SrSi7N10 (space group Pc, No. 7), electron transport by HSE06+SOC → S at carrier concentration 1e+18 cm⁻³ and T = 900 K -548 μV/K, S at carrier concentration 1e+19 cm⁻³ and T = 900 K -352 μV/K, S at carrier concentration 1e+20 cm⁻³ and T = 900 K -172 μV/K, S at carrier concentration 1e+21 cm⁻³ and T = 900 K -70 μV/K
GaSe (space group P-6m2, No. 187) by r2SCAN (remark: signs depend on the cell's orientation) → SHG coefficient d22 -30.5 pm/V
CaSiAs2 (space group I-42d, No. 122) by r2SCAN (remark: without LO-TO splitting) → highest Γ-point phonon frequency 413 1/cm
Sr2ZnSnS5 (space group Cmc2_1, No. 36) by r2SCAN → stiffness matrix element C11 113 GPa, stiffness matrix element C12 28.9 GPa, stiffness matrix element C13 26.6 GPa, stiffness matrix element C22 76.0 GPa, stiffness matrix element C23 43.0 GPa, stiffness matrix element C33 51.0 GPa
UO2(SeO3) (space group P2_1/m, No. 11), electron transport by r2SCAN+SOC (remark: The electrons are so heavy that they may hop rather than move in bands, which the calculation assumes) → S at carrier concentration 1e+18 cm⁻³ and T = 600 K -851 μV/K, S at carrier concentration 1e+19 cm⁻³ and T = 600 K -652 μV/K, S at carrier concentration 1e+20 cm⁻³ and T = 600 K -454 μV/K, S at carrier concentration 1e+21 cm⁻³ and T = 600 K -253 μV/K
AgAl5Se8 (space group P-42m, No. 111), p-type transport by r2SCAN+SOC → S at carrier concentration 1e+18 cm⁻³ and T = 600 K 692 μV/K, S at carrier concentration 1e+19 cm⁻³ and T = 600 K 494 μV/K, S at carrier concentration 1e+20 cm⁻³ and T = 600 K 296 μV/K, S at carrier concentration 1e+21 cm⁻³ and T = 600 K 106 μV/K
CoNb4S8 (space group P6_3/mmc, No. 194) by r2SCAN → one-dimensional rms displacement of Co atoms at 0 K 0.044 Å, one-dimensional rms displacement of Nb atoms at 0 K 0.034 Å, one-dimensional rms displacement of S atoms at 0 K 0.045 Å
Ta4CuGe (space group I422, No. 97) by r2SCAN → phonon energy at which the cumulative resistivity at 77 K reaches 50% of its total 13 meV